| formula | case | theory | remark | result |
|---|---|---|---|---|
| amorphous indium-gallium oxide (1:5 In:Ga) | O atom (bonded to 3 Ga; 3.93 Å from the defect) at interstitial H (charge -1; as a hydroxyl; nearest metals Ga at 2.6 Å, In at 2.7 Å, Ga at 2.8 Å, Ga at 2.9 Å and Ga at 3.2 Å) | HSE06 on r2SCAN geometries | such values missed their lab check; a learned potential made the glass; metals trap two of the electrons, and in HSE06 such forms are almost never as stable as charge +1; includes a lasting rearrangement of the glass | ¹⁷O QCC (C_Q) 5.82 MHz |
| amorphous gallium-zinc oxide (1:2 Ga:Zn) | O atom (of a hydroxyl; neighbours Ga at 1.92 Å (which has 4 O), Zn at 2.03 Å (4 O), Zn at 2.25 Å (5 O); H at 0.982 Å; 0.98 Å from the defect) at an O vacancy holding two H (charge +2; as one H on metal and a hydroxyl; the missing O was bonded to 4 Zn; nearest metals Zn at 1.8 Å, Zn at 1.9 Å, Zn at 2.1 Å, Zn at 2.4 Å and Zn at 3.4 Å) | HSE06 on r2SCAN geometries | such values missed their lab check; a learned potential made the glass | ¹⁷O QCC (C_Q) -5.65 MHz; electric field gradient asymmetry parameter 0.62 |
| amorphous In-Ga oxide (In:Ga = 3:1) | O atom (bonded to 4 In; 2.98 Å from the defect) at interstitial H (charge -1; as a hydroxyl; nearest metals In at 2.6 Å, In at 2.6 Å, In at 2.7 Å, In at 2.7 Å and In at 3.1 Å) | LAK on r2SCAN geometries | such values missed their lab check; a learned potential made the glass; metals trap two of the electrons, and in HSE06 such forms are almost never as stable as charge +1; includes a lasting rearrangement of the glass | ¹⁷O QCC (C_Q) 1.82 MHz |
| amorphous gallium-zinc oxide (5:1 Ga:Zn) | O atom (bonded to 3 Ga; 2.36 Å from the defect) at an O vacancy (charge +2; the missing O was bonded to 3 Ga and 1 Zn; nearest metals Zn at 2.3 Å, Ga at 2.4 Å, Ga at 2.5 Å, Ga at 2.6 Å and Ga at 3.2 Å) | r2SCAN | such values missed their lab check; a learned potential made the glass; includes a lasting rearrangement of the glass | ¹⁷O QCC (C_Q) 4.91 MHz; electric field gradient asymmetry parameter 0.29 |
| non-crystalline In–Ga–Zn oxide with [In]:[Ga]:[Zn] = 1:1:4 | O atom (bonded to 2 In and 1 Zn; 3.41 Å from the defect) at an O vacancy holding one H (charge -1; as H on metal; the missing O was bonded to 1 Ga and 2 Zn; nearest metals Zn at 1.4 Å, Ga at 1.8 Å, Zn at 2.0 Å, Zn at 3.4 Å and In at 3.6 Å) | r2SCAN | such values missed their lab check; a learned potential made the glass; it may ionize in a larger cell; metals trap two of the electrons, and in HSE06 such forms are almost never as stable as charge +1 | ¹⁷O QCC (C_Q) 5.98 MHz; electric field gradient asymmetry parameter 0.56 |
| amorphous Ga-Zn oxide (Ga:Zn = 1:1) | O atom (bonded to 1 Ga and 3 Zn at 1.87 to 2.11 Å), defect-free, quenched sample 7 | LAK on r2SCAN geometries | such values missed their lab check; a learned potential made the glass | ¹⁷O QCC (C_Q) 2.16 MHz |
| non-crystalline In–Ga–Zn oxide with [In]:[Ga]:[Zn] = 1:2:1 | O atom (bonded to 3 Ga; 3.64 Å from the defect) at an O vacancy (charge +2; the missing O was bonded to 1 In and 2 Zn; nearest metals Zn at 2.0 Å, In at 2.0 Å, Zn at 2.1 Å, Ga at 3.5 Å and In at 3.7 Å) | LAK on r2SCAN geometries | such values missed their lab check; a learned potential made the glass; includes a lasting rearrangement of the glass | ¹⁷O QCC (C_Q) 3.82 MHz |
| amorphous Ga-Zn oxide (Ga:Zn = 2:1) | O atom (bonded to 3 Ga; 3.48 Å from the defect) at an O vacancy holding two H (charge +2; as one H on metal and a hydroxyl; the missing O was bonded to 2 Ga and 1 Zn; nearest metals Zn at 1.7 Å, Ga at 1.8 Å, Ga at 3.1 Å, Ga at 3.3 Å and Ga at 3.3 Å) | r2SCAN | such values missed their lab check; a learned potential made the glass; includes a lasting rearrangement of the glass | ¹⁷O QCC (C_Q) 6.40 MHz; electric field gradient asymmetry parameter 0.41 |
| amorphous-phase Ga2O3 | O atom (bonded to 3 Ga; 1.94 Å from the defect) at interstitial H (charge -1; as a hydroxyl; nearest metals Ga at 2.5 Å, Ga at 2.5 Å, Ga at 2.8 Å, Ga at 2.9 Å and Ga at 3.1 Å) | r2SCAN | such values missed their lab check; a learned potential made the glass; metals trap two of the electrons | ¹⁷O QCC (C_Q) 4.84 MHz; electric field gradient asymmetry parameter 0.53 |
| amorphous indium-zinc oxide (1:2 In:Zn) | O atom (bonded to 2 In and 2 Zn; 2.99 Å from the defect) at interstitial H (charge -1; as H on metal; nearest metals Zn at 1.6 Å, Zn at 1.8 Å, Zn at 2.5 Å, In at 2.9 Å and Zn at 3.3 Å) | LAK on r2SCAN geometries | such values missed their lab check; a learned potential made the glass; usually not the lowest form at this charge | ¹⁷O QCC (C_Q) 1.35 MHz |
| amorphous In-Ga oxide (In:Ga = 2:1) | O atom (bonded to 2 In and 2 Ga; 2.43 Å from the defect) at interstitial H (charge +1; as a hydroxyl; nearest metals In at 2.5 Å, In at 2.6 Å, In at 2.8 Å, Ga at 2.8 Å and In at 3.1 Å) | r2SCAN | such values missed their lab check; a learned potential made the glass | ¹⁷O QCC (C_Q) -2.27 MHz; electric field gradient asymmetry parameter 0.43 |
| amorphous-phase InGaZnO4 | O atom (bonded to 1 In, 1 Ga and 2 Zn; 3.09 Å from the defect) at an O vacancy holding two H (charge 0; as one H on metal and a hydroxyl; the missing O was bonded to 3 In; nearest metals In at 2.0 Å, In at 2.2 Å, In at 2.3 Å, Zn at 3.0 Å and In at 3.2 Å) | HSE06 on r2SCAN geometries | such values missed their lab check; a learned potential made the glass; includes a lasting rearrangement of the glass | ¹⁷O QCC (C_Q) -2.01 MHz |
| amorphous indium-gallium oxide (1:1 In:Ga) | O atom (bonded to 2 In and 1 Ga; 2.78 Å from the defect) at an O vacancy (charge 0; the missing O was bonded to 1 In and 2 Ga; nearest metals In at 1.3 Å, Ga at 1.6 Å, In at 3.5 Å, Ga at 3.5 Å and Ga at 3.5 Å) | LAK on r2SCAN geometries | such values missed their lab check; a learned potential made the glass; includes a lasting rearrangement of the glass | ¹⁷O QCC (C_Q) 4.88 MHz |
| non-crystalline In–Ga–Zn oxide with [In]:[Ga]:[Zn] = 2:3:1 | O atom (bonded to 3 In and 1 Ga; to 2 In, 1 Ga and 1 Zn without the defect; 3.73 Å from the defect) at interstitial H (charge -1; as a hydroxyl; nearest metals Ga at 2.5 Å, In at 2.6 Å, In at 2.7 Å, In at 3.0 Å and In at 3.2 Å) | HSE06 on r2SCAN geometries | such values missed their lab check; a learned potential made the glass; it may ionize in a larger cell; metals trap two of the electrons, and in HSE06 such forms are almost never as stable as charge +1 | ¹⁷O QCC (C_Q) 3.14 MHz |
| non-crystalline In–Ga–Zn oxide with [In]:[Ga]:[Zn] = 3:1:1 | O atom (bonded to 2 In and 2 Ga; 3.02 Å from the defect) at an O vacancy with one H 4.0 Å away (charge -1; as H on metal; the missing O was bonded to 2 In and 2 Zn; the metals nearest to the vacant site are Ga at 1.6 Å, In at 1.6 Å, Zn at 2.1 Å, Ga at 3.2 Å and Zn at 3.4 Å) | HSE06 on r2SCAN geometries | such values missed their lab check; a learned potential made the glass; it may ionize in a larger cell; metals trap two of the electrons, and in HSE06 such forms are almost never as stable as charge +1 | ¹⁷O QCC (C_Q) 3.61 MHz |
| non-crystalline In–Ga–Zn oxide with [In]:[Ga]:[Zn] = 2:1:2 | O atom (bonded to 1 In, 1 Ga and 1 Zn at 1.84 to 2.05 Å), defect-free, quenched sample 5 | LAK on r2SCAN geometries | such values missed their lab check; a learned potential made the glass | ¹⁷O QCC (C_Q) 5.05 MHz |